DFT results

With HSE06 (partly with r2SCAN force constants) + T-matrix and Boltzmann transport, we obtain for C on B's site in BN (space group F-43m) (neutral, 1 unpaired electron, 1e20 defects/cm³) (remark: the same calculation in r2SCAN missed its lab check; leaves out scattering by the defect's spin or reorientation) a mean phonon-defect scattering rate (3 THz) of 0.038 ns⁻¹, a mean phonon-defect scattering rate (4 THz) of 0.13 ns⁻¹, a mean phonon-defect scattering rate (6 THz) of 0.73 ns⁻¹, a mean phonon-defect scattering rate (8 THz) of 2.8 ns⁻¹, a mean phonon-defect scattering rate (12 THz) of 27 ns⁻¹ and a mean phonon-defect scattering rate (16 THz) of 67 ns⁻¹.

With PBEsol (partly with r2SCAN force constants) + T-matrix and Boltzmann transport, we obtain for a substitutional F dopant in diamond cubic Si (space group Fd-3m) (charge state +1, off-center F, free-carrier scattering neglected, defect concentration 1×10²⁰ cm⁻³) (remark: the same calculation in r2SCAN missed its lab check on dopants that give free carriers; from a small supercell, whose images affect the defect strongly; rough, as an atom is too loosely held to be harmonic) a mean phonon-defect scattering rate (1 THz) of 7.8 ns⁻¹, a mean phonon-defect scattering rate (1.5 THz) of 650 ns⁻¹, a mean phonon-defect scattering rate (2 THz) of 79 ns⁻¹, a mean phonon-defect scattering rate (3 THz) of 160 ns⁻¹, a mean phonon-defect scattering rate (4 THz) of 130 ns⁻¹ and a mean phonon-defect scattering rate (6 THz) of 160 ns⁻¹.

With HSE06 (partly with r2SCAN force constants) + T-matrix and Boltzmann transport, we obtain for N in an interstitial position in 4H-SiC (4H polytype, neutral, 1 unpaired electron, 1e20 defects/cm³) (remark: the same calculation in r2SCAN missed its lab check; leaves out scattering by the defect's spin or reorientation; from a small supercell, whose images affect the defect strongly) a mean phonon-defect scattering rate (2 THz) of 0.23 ns⁻¹, a mean phonon-defect scattering rate (3 THz) of 1.5 ns⁻¹, a mean phonon-defect scattering rate (4 THz) of 7.3 ns⁻¹, a mean phonon-defect scattering rate (6 THz) of 140 ns⁻¹, a mean phonon-defect scattering rate (8 THz) of 120 ns⁻¹ and a mean phonon-defect scattering rate (12 THz) of 80 ns⁻¹.

With HSE06 (partly with r2SCAN force constants) + T-matrix and Boltzmann transport, we obtain for P on O's site in ZnInGaO4 (space group R3m) (ordered model, (3 Ga + 1 Zn)-coordinated O site, charge -1, no free-carrier scattering, 1e20 defects/cm³) (remark: the same calculation in r2SCAN missed its lab check on dopants that give free carriers; the defect's scattering is probably a little low; the real, disordered material conducts heat much less well) a mean phonon-defect scattering rate (0.5 THz) of 0.13 ns⁻¹, a mean phonon-defect scattering rate (1 THz) of 3.6 ns⁻¹, a mean phonon-defect scattering rate (1.5 THz) of 76 ns⁻¹, a mean phonon-defect scattering rate (2 THz) of 170 ns⁻¹, a mean phonon-defect scattering rate (3 THz) of 75 ns⁻¹ and a mean phonon-defect scattering rate (4 THz) of 82 ns⁻¹.

Calculations on a Li substitutional on Zn in wurtzite ZnO (space group P6₃mc) ([defect] = 1×10²⁰ cm⁻³, q = -1, ignoring scattering from mobile carriers) with HSE06 (partly with r2SCAN force constants) + T-matrix and Boltzmann transport (remark: the same calculation in r2SCAN missed its lab check on dopants that give free carriers; the defect's scattering is probably a little low; the longest shear waves are probably too slow) yield a mean phonon-defect scattering rate (0.5 THz) of 0.014 ns⁻¹ and a mean phonon-defect scattering rate (1 THz) of 0.21 ns⁻¹.

With PBEsol (partly with r2SCAN force constants) + T-matrix and Boltzmann transport, we obtain for interstitial W in zinc-blende GeSi (space group F-43m) (ordered model, neutral, 1e20 defects/cm³) (remark: the same calculation in r2SCAN missed its lab check; from a small supercell, whose images affect the defect strongly; the real, disordered material conducts heat much less well; the force constants are rough) a mean phonon-defect scattering rate (0.5 THz) of 0.090 ns⁻¹, a mean phonon-defect scattering rate (1 THz) of 1.8 ns⁻¹, a mean phonon-defect scattering rate (1.5 THz) of 13 ns⁻¹, a mean phonon-defect scattering rate (2 THz) of 130 ns⁻¹, a mean phonon-defect scattering rate (3 THz) of 120 ns⁻¹ and a mean phonon-defect scattering rate (4 THz) of 140 ns⁻¹.

With PBEsol (partly with r2SCAN force constants) + T-matrix and Boltzmann transport, we obtain for C on O's site in MgO (space group Fm-3m) (charge +4, C relaxed off the site, like an interstitial beside a vacancy, no free-carrier scattering, 1e20 defects/cm³) (remark: the same calculation in r2SCAN missed its lab check on dopants that give free carriers; the defect's scattering is probably a little low) a mean phonon-defect scattering rate (2 THz) of 15 ns⁻¹, a mean phonon-defect scattering rate (3 THz) of 64 ns⁻¹, a mean phonon-defect scattering rate (4 THz) of 240 ns⁻¹, a mean phonon-defect scattering rate (6 THz) of 260 ns⁻¹, a mean phonon-defect scattering rate (8 THz) of 310 ns⁻¹ and a mean phonon-defect scattering rate (12 THz) of 350 ns⁻¹.

With PBEsol (partly with r2SCAN force constants) + T-matrix and Boltzmann transport, we obtain for Al on In's site in zinc-blende InAs (space group F-43m) (neutral, 1e20 defects/cm³) (remark: the same calculation in r2SCAN missed its lab check; the host's gap nearly or wholly closes in this functional) a mean phonon-defect scattering rate (0.5 THz) of 0.059 ns⁻¹, a mean phonon-defect scattering rate (1 THz) of 1.7 ns⁻¹, a mean phonon-defect scattering rate (1.5 THz) of 21 ns⁻¹ and a mean phonon-defect scattering rate (2 THz) of 48 ns⁻¹.

With PBEsol (partly with r2SCAN force constants) + T-matrix and Boltzmann transport, we obtain for the O vacancy in monoclinic Ga₂O₃ (1 × 10²⁶ m⁻³ uncharged defects on triply coordinated O sites with two tetrahedrally coordinated Ga neighbors) (remark: the same calculation in r2SCAN missed its lab check; a lower structure may have been missed; this charge state may not be the stable one) a mean phonon-defect scattering rate (1.5 THz) of 0.97 ns⁻¹, a mean phonon-defect scattering rate (2 THz) of 4.0 ns⁻¹, a mean phonon-defect scattering rate (3 THz) of 43 ns⁻¹, a mean phonon-defect scattering rate (4 THz) of 44 ns⁻¹ and a mean phonon-defect scattering rate (6 THz) of 74 ns⁻¹.

With r2SCAN + T-matrix and Boltzmann transport, we obtain for a Se substitutional on As in zinc-blende BAs ([defect] = 1×10²⁰ cm⁻³, q = +1, ignoring scattering from mobile carriers) (remark: this method missed its lab check on dopants that give free carriers) a mean phonon-defect scattering rate (1.5 THz) of 0.0084 ns⁻¹, a mean phonon-defect scattering rate (2 THz) of 0.026 ns⁻¹, a mean phonon-defect scattering rate (3 THz) of 0.14 ns⁻¹, a mean phonon-defect scattering rate (4 THz) of 0.69 ns⁻¹, a mean phonon-defect scattering rate (6 THz) of 4.2 ns⁻¹ and a mean phonon-defect scattering rate (8 THz) of 12 ns⁻¹.

With r2SCAN + T-matrix and Boltzmann transport, we obtain for a Sn substitutional on B in zinc-blende BP ([defect] = 1×10²⁰ cm⁻³, q = +1, ignoring scattering from mobile carriers) (remark: this method missed its lab check on dopants that give free carriers) a mean phonon-defect scattering rate (1.5 THz) of 0.60 ns⁻¹, a mean phonon-defect scattering rate (2 THz) of 2.6 ns⁻¹, a mean phonon-defect scattering rate (3 THz) of 54 ns⁻¹, a mean phonon-defect scattering rate (4 THz) of 590 ns⁻¹, a mean phonon-defect scattering rate (6 THz) of 63 ns⁻¹ and a mean phonon-defect scattering rate (8 THz) of 110 ns⁻¹.

Calculations on the Ga vacancy in wurtzite GaN (space group P6₃mc) ([defect] = 1×10²⁰ cm⁻³, q = -3, ignoring scattering from mobile carriers) with HSE06 (partly with r2SCAN force constants) + T-matrix and Boltzmann transport (remark: the same calculation in r2SCAN missed its lab check on dopants that give free carriers; the defect's scattering is probably a little low; a lower structure may have been missed; this charge state may not be the stable one) yield a mean phonon-defect scattering rate (1 THz) of 0.27 ns⁻¹, a mean phonon-defect scattering rate (1.5 THz) of 1.4 ns⁻¹, a mean phonon-defect scattering rate (2 THz) of 4.6 ns⁻¹, a mean phonon-defect scattering rate (3 THz) of 27 ns⁻¹, a mean phonon-defect scattering rate (4 THz) of 120 ns⁻¹ and a mean phonon-defect scattering rate (6 THz) of 99 ns⁻¹.

With HSE06 (partly with r2SCAN force constants) + T-matrix and Boltzmann transport, we obtain for the Al vacancy in zinc-blende AlP (space group F-43m) ([defect] = 1×10²⁰ cm⁻³, q = -3, ignoring scattering from mobile carriers) (remark: the same calculation in r2SCAN missed its lab check on dopants that give free carriers; the defect's scattering is probably a little low; the change in the bonds probably reaches beyond the atoms calculated; a lower structure may have been missed; this charge state may not be the stable one) a mean phonon-defect scattering rate (1 THz) of 0.40 ns⁻¹, a mean phonon-defect scattering rate (1.5 THz) of 2.2 ns⁻¹, a mean phonon-defect scattering rate (2 THz) of 7.9 ns⁻¹, a mean phonon-defect scattering rate (3 THz) of 63 ns⁻¹, a mean phonon-defect scattering rate (4 THz) of 130 ns⁻¹ and a mean phonon-defect scattering rate (6 THz) of 110 ns⁻¹.

With PBEsol (partly with r2SCAN force constants) + T-matrix and Boltzmann transport, we obtain for interstitial Fe in C (space group Fd-3m) (charge -2, no free-carrier scattering, 1e20 defects/cm³) (remark: the same calculation in r2SCAN missed its lab check on dopants that give free carriers; from a small supercell, whose images affect the defect strongly) a mean phonon-defect scattering rate (4 THz) of 2.6 ns⁻¹, a mean phonon-defect scattering rate (6 THz) of 25 ns⁻¹, a mean phonon-defect scattering rate (8 THz) of 380 ns⁻¹, a mean phonon-defect scattering rate (12 THz) of 240 ns⁻¹, a mean phonon-defect scattering rate (16 THz) of 240 ns⁻¹ and a mean phonon-defect scattering rate (24 THz) of 220 ns⁻¹.

With r2SCAN + T-matrix and Boltzmann transport, we obtain for an Ag substitutional on Al in alpha-Al₂O₃ (space group R-3c) (charge state -2, off-center Ag, free-carrier scattering neglected, defect concentration 1×10²⁰ cm⁻³) (remark: this method missed its lab check on dopants that give free carriers; the defect's scattering is probably a little low) a mean phonon-defect scattering rate (2 THz) of 4.1 ns⁻¹, a mean phonon-defect scattering rate (3 THz) of 110 ns⁻¹, a mean phonon-defect scattering rate (4 THz) of 370 ns⁻¹, a mean phonon-defect scattering rate (6 THz) of 110 ns⁻¹, a mean phonon-defect scattering rate (8 THz) of 170 ns⁻¹ and a mean phonon-defect scattering rate (12 THz) of 220 ns⁻¹.

With PBEsol (partly with r2SCAN force constants) + T-matrix and Boltzmann transport, we obtain for a La substitutional on Si in β-Si₃N₄ (q = -1, La relaxed into a vacancy–La_i-like complex, phonon–electron scattering omitted, n_def = 1 × 10^20 cm^-3) (remark: the same calculation in r2SCAN missed its lab check on dopants that give free carriers; the defect's scattering is probably a little low; this method makes the pure crystal's conductivity far too high) a mean phonon-defect scattering rate (2 THz) of 30 ns⁻¹, a mean phonon-defect scattering rate (3 THz) of 140 ns⁻¹, a mean phonon-defect scattering rate (4 THz) of 62 ns⁻¹, a mean phonon-defect scattering rate (6 THz) of 200 ns⁻¹, a mean phonon-defect scattering rate (8 THz) of 250 ns⁻¹ and a mean phonon-defect scattering rate (12 THz) of 200 ns⁻¹.